DFT results

Within r2SCAN+D3(BJ), a neutral vacant chlorine site (Vac_Cl) in Cs₂RhF₄Cl₂ in I4/mmm (36-atom simulation cell, with respect to the elemental phases) is found to have an E_f of 1.79 eV. CdGa₂Se₂Te₂ in P1 was studied in DFT (PBEsol), where its ΔE_f equals -0.45 eV atom⁻¹. Within HSE12s, the (0 0 1) surface plane of Ba₅P₄ in Cmce (4.2 Å slab) is found to have a calculated VBM–CBM gap of 0.54 eV. A neutral vacant germanium site (Vac_Ge) in Rh₃Ge₂ in P3̄m1 (30-site supercell) was studied in DFT (PBEsol) (remark: doubtful), where its average DOS within approximately ±0.4 eV of the Fermi level equals 0.460 states/eV per atom. A neutral vacant barium site (Vac_Ba) (next to 3 Ag) in Ba₈AuAg₃ in R3̄m (24-atom simulation cell, with respect to the elemental phases) was studied in r2SCAN+SOC (remark: doubtful: it includes the strain energy of another functional's geometry), where its E_f equals 1.37 eV. When undoped Pb5Ge3O11 (P3) is measured, the band gap is 3.2 eV (single crystal, approximate). Within DFT-LDA, bismuth substituting for lead (Bi_Pb) (site 7 of 9) in Pb₅Ge₃O₁₁ in P3 (1/15 substitution) is found to have a calculated largest eigenvalue gap in the neighborhood of the Fermi level of 1.853 eV and a calculated gap between the highest occupied and lowest unoccupied levels of 0.000 eV. Ti2CuH2 in I4/mmm was studied in r2SCAN+rVV10, where its ΔE_f equals -0.35 eV atom⁻¹. Within SevenNet-0 (machine-learned potential), a neutral tin-on-rhodium antisite (Sn_Rh) in LaIrRhSnP in P4/nmm (30-atom simulation cell, with respect to the elemental phases) is found to have an E_f of 1.84 eV. Within DFT (PBEsol), the (1 0 0) surface plane of BaRu₂Ge₂ in Fddd (7.9 Å slab) is found to have a surface energy σ of 1.43 J/m2. A neutral S-on-Ag antisite in SrLaAgS2Te in Cmcm (36-atom cell, from the pure elements) was studied in r2SCAN+rVV10, where its E_f equals 1.45 eV. Ge₃Si₂C in P3m1 was studied in HSE06 hybrid DFT (remark: doubtful: it includes the strain energy of another functional's geometry), where its ΔE_f equals 0.43 eV atom⁻¹. The (1 0 0) surface plane of Ti₈In in I4/mmm (8.9 Å slab) was studied in r2SCAN meta-GGA, where its vacuum work function equals 3.24 eV. ordered V₃Mo₀.₅W₀.₅Mn₄ in Fmmm was studied in r2SCAN meta-GGA, where its calculated VBM–CBM gap equals 0.00 eV. Sc₃MoO₆ in R3̄ was studied in DD-RSH-CAM, where its calculated largest eigenvalue gap in the neighborhood of the Fermi level equals 3.864 eV, its calculated gap between the highest occupied and lowest unoccupied levels equals 3.864 eV and its maximum local spin moment equals 1.982 μ_B. The (112̄0) surface plane of Co₂PtNiCu₄ in P3m1 (6.4 Å slab) was studied in HSE06 hybrid DFT (remark: doubtful: it includes the strain energy of another functional's geometry), where its surface energy σ equals 1.58 J/m2. Phosphorus substituting for sulfur (P_S) (next to 3 W) in a sheet of TaW₂SnS₈ (1/32 substitution) was studied in r2SCAN meta-GGA, where its unit-cell parameter a equals 3.316 Å, its unit cell dimension b equals 11.68 Å, its z_max − z_min of the atomic positions equals 3.148 Å, its mean distance between the dopant and its 3 nearest neighbours equals 2.410 Å and its per-atom area change ΔA/A_0 equals 0.117 %.